With r2SCAN+rVV10, we obtain for polar Pca2₁ ZrO₂ containing Ga on 6.25% of cation sites together with compensating O-site vacancies on 1.56% of O sites (epitaxially strained to the (111) plane of the polar phase at 0% biaxial strain, in its own lowest-energy orientation, single Zr₃₀Ga₂O₆₃ SQS) a CN_eff(Ga) of 4.9, a mean bond distance of Ga to its bonded neighbours of 1.956 angstrom, a CN_eff(Zr) of 6.6, a mean bond distance of Zr to its bonded neighbours of 2.138 angstrom, a CN_eff(O) of 3.3 and a mean bond distance of O to its bonded neighbours of 2.126 angstrom. With DD-PBE0 on HSE06 geometries, we obtain for Al on Sn's site next to Al on Sn's site in rutile SnO2 (P42/mnm) (charge 0, spin 1, about C1 symmetry, nucleus: Al with 6 O at 1.84 to 2.12 Å, part of the defect, 2.12 Å from the atom with the most spin) (remark: the isotropic part lacks core polarization) an a_iso(²⁷Al) of -12.6 MHz and an axial part b of the aluminum-27 hyperfine interaction (A∥ = A_iso + 2b) of -0.43 MHz.